Calculations on the (10-10) Ag5Se surface (P-62m) (8.7-Å-thick slab) with HISS (remark: doubtful: it includes the strain energy of another functional's geometry) yield a surface energy γ of 0.55 J m⁻². Calculations on BaSr2LaRuZnO8 (Amm2) with PBEsol yield an E_f of -2.38 eV atom⁻¹. Calculations on PbBrI (P-62m) with r2SCAN yield an average volume per atom of 32.7 Å³ per atom. With PET-OMat-S (machine-learned potential), we obtain for Rh3In (I4/mmm) an E_f of -0.15 eV atom⁻¹. Calculations on IrCo2Al3 (P4/mmm) with PBEsol yield a lattice constant a of 2.896 Å and a lattice parameter c of 8.593 Å. Calculations on a neutral sulfur vacancy defect (VS) (site 2 of 5) in ordered Hf0.8Zr0.2S2 (P-3m1) (60-atom simulation cell) with LDA (remark: doubtful: the moment doesn't fit the electron count, so bands are partly filled on this k-mesh) yield a cell spin magnetic moment of 0.942 Bohr magnetons and a largest atomic spin magnetic moment of 0.116 Bohr magnetons. Calculations on a neutral silicon vacancy defect (VSi) (site 2 of 3) in Si7C (I-42m) (32-atom cell, Si-rich growth conditions) with PBEsol yield an E_f of 3.27 eV. Calculations on L21 VNi2Ga with PBEsol yield a D(E) averaged from about 0.2 eV below to about 0.2 eV above EF of 0.907 states/eV per atom and a mean Fermi velocity ⟨vF⟩ of 2.303 10⁵ m/s. With r2SCAN, we obtain for the (100) BaMnAs2O8 surface (C2/m) (4.0-Å-thick slab) (remark: not the ground state) a surface energy γ of 1.48 J m⁻². With r2SCAN+rVV10, we obtain for a gallium-for-tin substitution (GaSn) in Sr4SnO6 (R-3c) (substituted fraction x = 1/4) (remark: doubtful: it includes the strain energy of another functional's geometry) a ΔE_sub of 1.79 eV. With MACE-MPA-0 (machine-learned potential), we obtain for the (001) V2Pd3 surface (Cmcm) (8.7-Å-thick slab) a surface energy γ of 1.57 J m⁻². With r2SCAN+SOC, we obtain for the (100) Hf2Ti2BiSb surface (I4mm) (4.0-Å-thick slab) a work function Φ of 3.65 eV. Calculations on a copper-for-silver substitution (CuAg) in Au5Ag (Cmmm) (substituted fraction x = 1/6) with PBEsol yield a ΔE_sub of 0.15 eV. Calculations on an indium-for-zinc substitution (InZn) (site 4 of 6) in AgZn3GaS5 (P1) (substituted fraction x = 1/12) with DD-PBE0 yield a computed largest eigenvalue gap in the neighborhood of the Fermi level of 1.633 eV, a computed highest occupied to lowest unoccupied eigenvalue gap of 0.610 eV, a cell spin magnetic moment of 1 Bohr magnetons and a largest atomic spin magnetic moment of 0.231 Bohr magnetons. Calculations on SrMg5 (P6/mmm) with TM yield a D(E) averaged from about 0.4 eV below to about 0.4 eV above EF of 0.590 states/eV per atom. Calculations on the (001) CsAuTeSe2 surface (C2/c) (3.6-Å-thick slab) with PBEsol yield a surface energy γ of 0.14 J m⁻². Calculations on the (100) HfNi2Cu surface (I4/mmm) (5.6-Å-thick slab) with r2SCAN yield a computed electronic band gap of 0.00 eV. With r2SCAN+SOC, we obtain for a sodium-for-indium substitution (NaIn) in rock-salt indium monoselenide (substituted fraction x = 1/16) a ΔE_sub of -1.72 eV. Calculations on La2Rh2Ga (Cmce) with PBEsol yield a Debye temperature derived from elastic moduli of 166.6 K. With PBEsol, we obtain for the (010) surface of InAlPSb (P21/m) (9.9 Å film) a D(E) averaged from about 0.2 eV below to about 0.2 eV above EF of 0.324 states/eV per atom. Calculations on VPt7 (I4/mmm) with PBEsol+DMFT yield a computed electronic band gap of 0.00 eV. With PBEsol, we obtain for a (001) film of Mo2Pd3 (about 10 Å thick ({100} on the underlying cubic axes)) a lattice constant a of 2.717 Å, a nearest-neighbor distance averaged over all atoms of 2.686 Å and a z_max − z_min of the atomic positions of 7.778 Å. Calculations on Sc4Zr (I4/m) with PET-OMAD-S (machine-learned potential) yield a second-order elastic constant C44 of 37.63 GPa, an isotropic Poisson ratio (VRH) of 0.296, a polycrystalline longitudinal sound velocity of 4.910 km s⁻¹, a polycrystalline transverse sound velocity of 2.644 km s⁻¹ and a Debye temperature derived from elastic moduli of 308.8 K. With HSE06, we obtain for Sr substituting for Ba in BaMnCO3F2 (P63/m) (1 in 6) a computed largest eigenvalue gap in the neighborhood of the Fermi level of 5.468 eV, a computed highest occupied to lowest unoccupied eigenvalue gap of 5.468 eV, a cell spin magnetic moment of 30 Bohr magnetons and a largest atomic spin magnetic moment of 4.347 Bohr magnetons. With HSE06, we obtain for a selenium-for-sulfur substitution (SeS) in Zr3N2S (P6_3/mmc) (substituted fraction x = 1/6) a D(E) averaged from about 0.4 eV below to about 0.4 eV above EF of 0.218 states/eV per atom. With PET-OMat-S (machine-learned potential), we obtain for Ti3Rh2Pt2 (C2/m) an average volume per atom of 15.3 Å³ per atom. Calculations on the (11-20) surface of LiSnBr3 (R3c) (7.2 Å film) with HISS yield an EA of 2.91 eV. Calculations on the (100) surface of NbPd (C2/m) (13.6 Å film) with LDA yield a work function Φ of 4.67 eV. Calculations on a bromine-for-sulfur substitution (BrS) in ZrPS (C2/m) (substituted fraction x = 1/10) with PET-OMat-S (machine-learned potential) yield a ΔE_sub of 0.35 eV. Calculations on BaIr2 (P4_332) with PBEsol yield a D(E) averaged from about 0.4 eV below to about 0.4 eV above EF of 0.615 states/eV per atom, a shear modulus (VRH average) of 26.33 GPa, an aggregate Young's modulus Y (VRH) of 72.95 GPa, a second-order elastic constant C11 of 130.8 GPa, a second-order elastic constant C12 of 93.29 GPa and a second-order elastic constant C44 of 33.07 GPa. With r2SCAN, we obtain for the (010) Y6Rh5Cu surface (Cmmm) (14.3-Å-thick slab) a work function Φ of 3.41 eV. With PBEsol+DMFT, we obtain for the (110) Co5Si surface (P4/mmm) (3.6-Å-thick slab) a largest local d moment surviving at long times in the paramagnet of 1.252 Bohr magnetons, a largest instantaneous d-electron local moment of 1.744 Bohr magnetons and a quasiparticle mass enhancement of 3.648.